Calculated properties

C15 TiCo2 (space group Fd-3m) | r²SCAN | electronic density of states near the Fermi level (within about 0.2 eV): 1.282 states/eV per atom
nickel cadmium telluride (Ni3Cd3Te4) (space group Pm), -0.8% (010) biaxial strain | PBEsol | electronic density of states near the Fermi level (within about 0.2 eV): 0.479 states/eV per atom | energy relative to the unstrained structure: 0.715 meV/atom | average in-plane stress (tensile positive): -0.643 GPa
GaAlNSb (space group Pmm2) | PBEsol | electronic density of states near the Fermi level (within about 0.2 eV): 0.322 states/eV per atom | Fermi-surface average of vF: 7.163 10⁵ m/s
NiTi2S2Se2 (space group Cm), [100] axis strained uniaxially by -1% | PBEsol | electronic density of states near the Fermi level (within about 0.2 eV): 0.380 states/eV per atom | energy relative to the unstrained structure: 0.757 meV/atom | σ_uniaxial (tensile > 0): -1.357 GPa
Ta3Ga2 (space group P4/mbm), +2% biaxial strain in the (110) plane | PBE | electronic density of states near the Fermi level (within about 0.2 eV): 0.353 states/eV per atom | energy relative to the unstrained structure: 13.06 meV/atom | average in-plane stress (tensile positive): 6.168 GPa
hafnium tungsten molybdenum nitride (Hf2WMoN4) (space group C2/m), at 4.5 GPa | MS2 | electronic density of states near the Fermi level (within about 0.2 eV): 0.234 states/eV per atom
AuCu3-type ScIn3 (space group Pm-3m), on the lattice of YIn3 | PBEsol | electronic density of states near the Fermi level (within about 0.2 eV): 0.521 states/eV per atom | directionally averaged bare plasma frequency: 6.067 eV | ρ × λ (directional average): 10.78 10⁻¹⁶ Ω m²
hafnium titanium nitride (HfTi3N4) (space group Cmmm), sheared by +0.75% between the [100] and [010] axes | LDA | electronic density of states near the Fermi level (within about 0.2 eV): 0.390 states/eV per atom | energy relative to the unstrained structure: 0.276 meV/atom | shear stress τ: 1.215 GPa
Mn-Fe-Co compound MnFeCo2 (space group P4mm), [100] axis strained uniaxially by -0.5% | r²SCAN | electronic density of states near the Fermi level (within about 0.2 eV): 0.759 states/eV per atom | Fermi-surface average of vF: 3.206 10⁵ m/s | spin polarisation near the Fermi level: -28.26 % | largest atomic spin magnetic moment: 2.924 μB
HfTi3Si4 (space group Pm), +3% biaxial strain in the (001) plane, other dimensions held | PBEsol | electronic density of states near the Fermi level (within about 0.2 eV): 0.317 states/eV per atom | energy relative to the unstrained structure: 29.31 meV/atom | average in-plane stress (tensile positive): 9.932 GPa
tantalum selenide (TaSe2) (space group P63/mmc), -0.75% (0001) biaxial strain | PBE+D3(BJ) | electronic density of states near the Fermi level (within about 0.2 eV): 0.814 states/eV per atom
AlBSb2 (space group R3m), +2.25% (0001) biaxial strain | PBEsol | electronic density of states near the Fermi level (within about 0.2 eV): 0.044 states/eV per atom | energy relative to the unstrained structure: 9.386 meV/atom | average in-plane stress (tensile positive): 2.807 GPa
W-Cu compound WCu (space group R-3m) | PBEsol | electronic density of states near the Fermi level (within about 0.2 eV): 0.619 states/eV per atom | Fermi-surface average of vF: 5.725 10⁵ m/s
VHfSSe3 (space group Pm) | LDA | electronic density of states near the Fermi level (within about 0.2 eV): 0.523 states/eV per atom | spin polarisation near the Fermi level: 62.05 % | largest atomic spin magnetic moment: 0.970 μB
tantalum tungsten molybdenum phosphide (TaWMoP3) (space group P3m1) | PBE | electronic density of states near the Fermi level (within about 0.2 eV): 0.444 states/eV per atom
Ag-Cd compound Ag3Cd (space group P63/mmc), [0001] axis strained uniaxially by +1.5% | PBEsol | electronic density of states near the Fermi level (within about 0.2 eV): 0.232 states/eV per atom | energy relative to the unstrained structure: 1.741 meV/atom | σ_uniaxial (tensile > 0): 2.363 GPa
HfTiN (space group Cmmm), -3% uniaxial strain along [010], other dimensions held | PBEsol | electronic density of states near the Fermi level (within about 0.2 eV): 0.444 states/eV per atom | energy relative to the unstrained structure: 17.57 meV/atom | σ_uniaxial (tensile > 0): -14.41 GPa
manganese iron arsenide (MnFeAs) (space group P-62m) | PBE (remark: doubtful) | electronic density of states near the Fermi level (within about 0.2 eV): 0.447 states/eV per atom | spin polarisation near the Fermi level: -19.90 %
GaPS2Se2 (space group P2/m) | PBE+D3(BJ) | electronic density of states near the Fermi level (within about 0.2 eV): 0.308 states/eV per atom
hcp Ag, -2.4% (0001) biaxial strain | PBE+D3(BJ) | electronic density of states near the Fermi level (within about 0.2 eV): 0.281 states/eV per atom | Fermi-surface average of vF: 13.52 10⁵ m/s | average in-plane stress (tensile positive): -5.853 GPa
Co-In-Tl compound Co4InTl (space group P-6m2) | AM05 | electronic density of states near the Fermi level (within about 0.2 eV): 1.814 states/eV per atom | spin polarisation near the Fermi level: -67.57 % | largest atomic spin magnetic moment: 1.355 μB
calcium phosphide (Ca2P) (space group R-3m), -0.5% (0001) biaxial strain | PBE+D3(BJ) | electronic density of states near the Fermi level (within about 0.2 eV): 0.663 states/eV per atom | Fermi-surface average of vF: 2.830 10⁵ m/s | energy relative to the unstrained structure: 0.348 meV/atom | average in-plane stress (tensile positive): -0.360 GPa
Sr-Hf-Zn compound SrHfZn2 (space group P4/mmm) | r²SCAN | electronic density of states near the Fermi level (within about 0.2 eV): 0.473 states/eV per atom
AlBNP (space group Cm), [001] axis strained uniaxially by +1% | PBEsol | electronic density of states near the Fermi level (within about 0.2 eV): 0.129 states/eV per atom | energy relative to the unstrained structure: 0.767 meV/atom | σ_uniaxial (tensile > 0): 2.178 GPa